Simulation summary

hydrolytic Si–N scission by the acid H3O⁺(aq) in a Si(NHSiH3)F2-NHSiH3 cluster representing silicon nitride (3 further explicit waters, etchant at 1 mol/L, an alternative to the lowest path found, associative path) was studied in ωB97M-V/C-PCM//B3LYP-D4 (remark: this method missed its lab check; ωB97M-V's Si-N barriers are far below those from measured etch rates), where its Gibbs energy barrier at 25 °C (largest rise from the reactants or any minimum reached first) equals 53.4 kJ/mol.

Within PBE0-D3(BJ)//ωB97X-D3(BJ), the gas-phase dissociative ionization e⁻ + SiFClBr → SiClBr + F⁺ + 2 e⁻ (remark: not checked against measurements) is found to have a thermochemical threshold energy at 0 K of 22.06 eV.

the net ALD reaction MoCl5 (g) + 5/2 Al(CH3)3 (g) → Mo (s) + 5/2 Al(CH3)2Cl (g) + 5/2 CH3Cl (g) was studied in rev-vdW-DF2 (remark: this method missed its lab check, putting depositions too far uphill), where its electronic reaction energy equals -1.88 eV, its reaction free energy with each gas at 1 bar (200 °C) equals -2.63 eV, its reaction free energy with each gas at 1 bar (300 °C) equals -2.80 eV and its reaction free energy with each gas at 1 bar (400 °C) equals -2.96 eV.

The reaction O-H* + TiI4 → O-TiI3* + HI on methylated a-SiO2 slab modeling SiOCH, bearing 2.8 Si-CH3 groups and 1.4 OH groups per nm² (1.45 nm² cell) was studied in ωB97M-V//r2SCAN+rVV10 (remark: not checked against measurements; one patch of a glass that a learned potential made; the slab may have a lower form), where its reaction energy (from the separated reactants to the adsorbed products) equals -0.93 eV, its reaction energy (from the separated reactants to the separated products) equals -0.68 eV and its desorption energy of the gaseous product equals 0.26 eV.

Within ωB97M-V//r2SCAN+rVV10, adsorption structure of HfCl4 on bare, non-hydroxylated m-ZrO2(001) (coverage 0.93 per nm², intact) (remark: not checked against measurements; partly dissociated, with a bond stretched by over 18%; the surface is metastable, as it has a lower form; a bond of the surface opens) is found to have an adsorption energy (negative if bound) of -4.61 eV.

the surface reaction cyclo[CH(CH2CH3)CH2CH2CH2CH2](ads) → cyclo[C(CH2CH3)CH2CH2CH2CH2](ads) + H(ads) on Ru(10-11) was studied in RPBE//rev-vdW-DF2 (remark: the reactant is unbound in this method, so this means little), where its activation barrier from the adsorbed reactant equals 1.03 eV.

Within r²SCAN, an In atom (bonded to 5 O; to 6 O without the defect; 3.22 Å from the defect) at interstitial H (charge -1; as H on metal; nearest metals In at 1.8 Å, In at 1.9 Å, Ga at 3.1 Å, In at 3.2 Å and In at 3.4 Å) in amorphous indium-gallium oxide (3:1 In:Ga) (remark: not checked against measurements; a learned potential made the glass; usually not the lowest form at this charge; includes a lasting rearrangement of the glass; without the cell's charged background, about 0.2 eV higher per unit of positive charge; with the core hole its sign may differ) is found to have an initial-state In 1s binding-energy shift (relative to its element's mean in the defect-free film) of 0.38 eV and an initial-state In 1s binding-energy shift (relative to the same atom without the defect) of 0.11 eV.

The etch step *Hf + *NH2 + HF(g) + NH3(g) → *Hf-F + NH3(g) + NH3(g) (HF turning NH2 into NH3, with NH3 as the proton's relay) on aminated monoclinic HfO2(001) with 3.8 nm⁻² of bridging NH2 and 3.8 nm⁻² of bridging OH (1.06 nm² cell) was studied in r2SCAN+rVV10 (remark: not checked against measurements; a lower path may exist; the surface is metastable, as it has a lower form), where its activation barrier (from the adsorbed state) equals 0.08 eV, its transition-state energy (relative to the separated reactants) equals -1.39 eV and its reverse barrier (from the adsorbed products) equals 0.61 eV.

Within LAK ΔSCF on r2SCAN geometries, a random atom in glassy Ga2O3 (defect-free) (remark: not checked against measurements; a learned potential made the glass) is found to have a core-level Ga 2p binding-energy shift (relative to its element's mean in the defect-free film, mean over 8 sites) of 0.06 eV, a core-level Ga 2p binding-energy shift (relative to its element's mean in the defect-free film, lowest of 8 sites) of -0.21 eV, a core-level Ga 2p binding-energy shift (relative to its element's mean in the defect-free film, highest of 8 sites) of 0.29 eV, a scatter (1σ) of the core-level Ga 2p binding-energy shift (over 8 sites) of 0.17 eV, a core-level Ga 2p binding-energy shift (relative to its element's mean in the defect-free film, mean over the 4 sites where it's bonded to 4 O) of 0.18 eV and a core-level Ga 2p binding-energy shift (relative to its element's mean in the defect-free film, mean over the 3 sites where it's bonded to 5 O) of -0.06 eV.

Within optB88-vdW//rev-vdW-DF2, the reaction Al(CH3)2(Cp)* → Al(CH3)2* + (Cp)* on Al-terminated RuAl(100) (remark: this method puts whole depositions too far uphill) is found to have a reaction energy (each species adsorbed separately) of 0.16 eV.

Within r2SCAN+rVV10, Mo-site Nb paired with a neighbouring Se vacancy in free-standing ML 2H-MoSe2 (remark: such values missed their lab check) is found to have a transition level above valence band (0/-1) of 0.49 eV, a transition level below conduction band (0/-1) of 1.08 eV, a transition level relative to the vacuum level (0/-1) of -5.09 eV, a transition level above valence band (-1/-2) of 2.20 eV, a transition level below conduction band (-1/-2) of -0.63 eV and a transition level relative to the vacuum level (-1/-2) of -3.38 eV.

the gas-phase reaction SnCl3(OiPr) → SnCl3(OH) + propene was studied in ωB97M-V//PBE0-D3(BJ) (remark: not checked against measurements), where its reaction enthalpy at 298 K equals 65.7 kJ/mol, its Gibbs energy of reaction at 298 K and 1 bar equals 9 kJ/mol, its Gibbs energy of reaction at 500 K and 1 bar equals -32 kJ/mol and its Gibbs energy of reaction at 700 K and 1 bar equals -73 kJ/mol.